DFT results

When Sc5ZrAs6 (space group C2/m) is calculated with r²SCAN, the states at the Fermi level is 0.19 per eV per atom. When CaIn2O8Si2 (space group P21/c) is calculated with r²SCAN, the electrons per atom (filled shells, O 2p) is 5.1 and the band centre from the valence band top (filled shells, O 2p) is -2.09 eV.